Calculated properties

HSEsol predicts that the scandium aluminum indium nitride Sc3AlInN5 (P2/m) (remark: doubtful: it includes the strain energy of another functional's geometry) has a Sc3In2N5–Sc3Al2N5 mixing energy (R-3m endmembers as reference) of 42.31 meV atom⁻¹.